| crystal | symmetry | theory | cell volume per atom [A^3/atom] |
|---|---|---|---|
| ordered Zr4Al0.5In0.5 | P4/m, No. 83 | MACE-MPA-0 (machine-learned potential) | 21.9 |
| BaHN | I4mm, No. 107 | SevenNet-l3i5 (machine-learned potential) | 18.5 |